Formula & System & Method & Remark & Result \\
\hline
cleavage of the Si-N bond in SiF$_3$-NHSiH$_3$ (a Si3N4 model cluster) by aqueous F⁻ & no further explicit waters, etchant at 1 mol/L, associative path & r2SCAN-D4/SMD//B3LYP-D4 & this method missed its lab check; rough, as its top isn't a saddle; with so few waters the separated reactants lie too high, so the etchant seems too reactive; ωB97M-V's Si-N barriers are far below those from measured etch rates & Gibbs energy barrier at 25 °C (largest rise from the reactants or any minimum reached first) 213.0 kJ/mol; log10 of the Eyring rate per bond in s⁻¹ (25 °C, 1 mol/L of etchant) -24.5 \\
aqueous cleavage of the Si-O bond of Si(OH)-O at a bridgehead of the cage Si(OSiH2O)3SiH (a cluster model of SiO2) by OH⁻ & 3 additional explicit H₂O, etchant at 1 mol L⁻¹, associative reaction path & ωB97M-V/SMD//B3LYP-D4 & this method missed its lab check & Gibbs energy barrier at 25 °C (largest rise from the reactants or any minimum reached first) 63.3 kJ/mol; log10 of the Eyring rate per bond in s⁻¹ (25 °C, 1 mol/L of etchant) 1.7; log10 of the second-order Eyring rate constant per bond in L mol⁻¹ s⁻¹ (25 °C, dilute limit) 4.8 \\
Ga–O bond cleavage in Ga(OH)F(H$_2$O)-OGa(OH)$_2$(H$_2$O) (a cluster model of Ga$_2$O$_3$) by HF$_2$⁻ in aqueous solution & 3 additional explicit waters, etchant concentration 1 mol/L, via initial coordination of the entering group to the metal & r2SCAN-D4/SMD//B3LYP-D4 & this method missed its lab check; the metal has fewer neighbors than in many solids, so may react far more easily than its film; the metal may hold too few waters; ωB97M-V's barriers on metals are below measured ones; forms with a further bridge, which can be much lower, were left out & Gibbs energy barrier at 25 °C (largest rise from the reactants or any minimum reached first) 32.1 kJ/mol; log10 of the Eyring rate per bond in s⁻¹ (25 °C, 1 mol/L of etchant) 7.2 \\
water-induced Si–Ge bond scission in aqueous SiH$_2$(GeH$_3$)-GeH$_3$ (a molecular model of SiGe) & in neat water with 3 additional explicit waters, associative route & LC-ωPBE-D3(BJ)/SMD//B3LYP-D4 & this method missed its lab check; ωB97M-V's barriers for Ge and SiGe are far above those from measured etch rates & Gibbs energy barrier at 25 °C (largest rise from the reactants or any minimum reached first) 126.6 kJ/mol; log10 of the Eyring rate per bond in s⁻¹ (25 °C, in pure water) -9.4 \\
Si-O bond breaking by HF(aq) plus H$_3$O⁺(aq) in SiO$_2$ modeled as a Si(OH)$_3$-OSi(OH)$_3$ cluster & extra explicit H2O: 3, etchant: 1 mol/L, preassociated, mechanism: associative & ωB97M-V/C-PCM//B3LYP-D4 & this method missed its lab check & Gibbs energy barrier at 25 °C (largest rise from the reactants or any minimum reached first) 54.9 kJ/mol; log10 of the Eyring rate per bond in s⁻¹ (25 °C, 1 mol/L of preassociated etchant) 3.2 \\
Si-Si scission by F⁻(aq) (Si model cluster: SiH$_2$(SiH$_3$)-SiH$_3$) & 1 further explicit water, etchant at 1 mol/L, associative path & DLPNO-CCSD(T)/CBS//B3LYP-D4 plus ωB97M-V/SMD solvation & this method missed its lab check; rough, as its top isn't a saddle; with so few waters the separated reactants lie too high, so the etchant seems too reactive & Gibbs energy barrier at 25 °C (largest rise from the reactants or any minimum reached first) 63.9 kJ/mol; log10 of the Eyring rate per bond in s⁻¹ (25 °C, 1 mol/L of etchant) 1.6 \\
Ge–Si oxidation by HOCl(aq) in SiGe modeled as the Ge(SiH$_3$)(OH)$_2$-SiH$_3$ cluster & stepwise oxidation mechanism, 3 additional explicit waters, etchant concentration 1 mol/L & LC-ωPBE-D3(BJ)/SMD//B3LYP-D4 & this method missed its lab check; ωB97M-V's barriers for Ge and SiGe are far above those from measured etch rates & Gibbs energy barrier at 25 °C (largest rise from the reactants or any minimum reached first) 82.7 kJ/mol; log10 of the Eyring rate per bond in s⁻¹ (25 °C, 1 mol/L of etchant) -1.7 \\
NH$_3$-mediated Mo–O bond hydrolysis in MoO$_2$(OH)–OMoO$_2$OH (MoO$_3$ cluster model) in water & 3 extra explicit H2O, [etchant] = 1 M, hydrolysis pathway & ωB97M-V/SMD//B3LYP-D4 & this method missed its lab check; the metal has fewer neighbors than in many solids, so may react far more easily than its film; the metal may hold too few waters; ωB97M-V's barriers on metals are below measured ones; forms with a further bridge, which can be much lower, were left out & Gibbs energy barrier at 25 °C (largest rise from the reactants or any minimum reached first) 32.1 kJ/mol; log10 of the Eyring rate per bond in s⁻¹ (25 °C, 1 mol/L of etchant) 7.2 \\
neutral hydrolysis of the Si–O bond in SiF$_3$-OPO(OH)$_2$ (a cluster model of phosphosilicate glass) in aqueous solution & in neat water with 3 additional explicit waters, associative route & r2SCAN-D4/SMD//B3LYP-D4 & this method missed its lab check & Gibbs energy barrier at 25 °C (largest rise from the reactants or any minimum reached first) 17.8 kJ/mol; log10 of the Eyring rate per bond in s⁻¹ (25 °C, in pure water) 9.7 \\
reaction of HCl with In(OH)$_2$(H$_2$O)–AsH$_2$ (model compound for InAs) that cleaves the In–As linkage in aqueous solution & 3 additional explicit water molecules, 1 M preassociated etchant, incoming ligand binds to the metal first & ωB97M-V/C-PCM//B3LYP-D4 & this method missed its lab check; the metal has fewer neighbors than in many solids, so may react far more easily than its film; the metal may hold too few waters; ωB97M-V's barriers on metals are below measured ones & Gibbs energy barrier at 25 °C (largest rise from the reactants or any minimum reached first) 118.5 kJ/mol; log10 of the Eyring rate per bond in s⁻¹ (25 °C, 1 mol/L of preassociated etchant) -8.0 \\
Si–O bond-breaking reaction of the SiO$_2$ model cluster Si(OSiH$_3$)$_2$(OH)-OSiH$_3$ with HF and HCl in water & explicit solvation by 3 extra waters, 1 molar etchant in preassociated form, associative channel, distinct from the lowest channel identified & ωB97M-V/C-PCM//B3LYP-D4 & this method missed its lab check; a structure keeps a stray imaginary mode & Gibbs energy barrier at 25 °C (largest rise from the reactants or any minimum reached first) 70.3 kJ/mol \\
aqueous cleavage of the Ge-O bond of Ge(OH)2F-OSiH3 (a cluster model of SiGe's oxide) by H2O2 (keeping its O-O bond) & 3 additional explicit H₂O, etchant at 1 mol L⁻¹, associative reaction path & ωB97M-V/C-PCM//B3LYP-D4 & this method missed its lab check & Gibbs energy barrier at 25 °C (largest rise from the reactants or any minimum reached first) 45.2 kJ/mol; log10 of the Eyring rate per bond in s⁻¹ (25 °C, 1 mol/L of etchant) 4.9 \\
B–F hydrolysis of [B(OH)$_3$-F]⁻ (aq, HF-assisted) & 3 further explicit waters, etchant at 1 mol/L, a second alternative to the lowest path found, dissociative path & ωB97M-V/SMD//B3LYP-D4 & this method missed its lab check & Gibbs energy barrier at 25 °C (largest rise from the reactants or any minimum reached first) 37.4 kJ/mol \\
SiGe cluster model Si(GeH$_3$)$_3$-H undergoing Si-H oxidation by H$_2$O$_2$ in water & stepwise oxidation mechanism, 3 additional explicit waters, etchant concentration 1 mol/L & LC-ωPBE-D3(BJ)/SMD//B3LYP-D4 & this method missed its lab check & Gibbs energy barrier at 25 °C (largest rise from the reactants or any minimum reached first) 167.3 kJ/mol; log10 of the Eyring rate per bond in s⁻¹ (25 °C, 1 mol/L of etchant) -16.5 \\
Si–O bond-breaking reaction of the SiO$_2$ model cluster Si(OH)F$_2$-OSiH$_3$ with HF and HCl in water & extra explicit H2O: 3, etchant: 1 mol/L, preassociated, mechanism: associative & ωB97M-V/SMD//B3LYP-D4 & this method missed its lab check & Gibbs energy barrier at 25 °C (largest rise from the reactants or any minimum reached first) 45.3 kJ/mol; log10 of the Eyring rate per bond in s⁻¹ (25 °C, 1 mol/L of preassociated etchant) 4.9 \\
the aqueous cleavage of the Si-Si bond of SiH(SiH3)2-SiH3 (a cluster model of silicon) by HCl & 3 further explicit waters, etchant at 1 mol/L, its parts already together, direct path with no adduct & DLPNO-CCSD(T)/CBS//B3LYP-D4 plus ωB97M-V/SMD solvation & this method missed its lab check & Gibbs energy barrier at 25 °C (largest rise from the reactants or any minimum reached first) 148.7 kJ/mol; log10 of the Eyring rate per bond in s⁻¹ (25 °C, 1 mol/L of preassociated etchant) -13.3 \\